Q³ α-cristobalite SiO₂(101) surface (4.9 SiOH nm⁻²), gain peak (mostly the O-H stretch of weakly hydrogen-bonded OH bonded to Si; the 2nd highest in wavenumber of 3 such) in the infrared difference spectrum (after less before, reacting groups only, field normal to the surface, 20 cm-1 line width) of the step Zr-O-H* + HfCl4 → Zr-O-HfCl3* + HCl (earlier: ZrCl4 binds at O-H and loses Cl as HCl, then H2O replaces the grafted group's Cl with OH, releasing HCl (three times)), cell covering 1.6 square nanometres by r2SCAN+rVV10 (remark: not checked against measurements; the product may have lower forms) => infrared intensity gained (per cell, as that of one line of the same height) 140 km/mol